First-principles data

- orthorhombic SnGeSi4O12 in No. 21: r²SCAN V/N 15.3 Å³ per atom
- orthorhombic WNb2CN2 in No. 38: r²SCAN V/N 10.8 Å³ per atom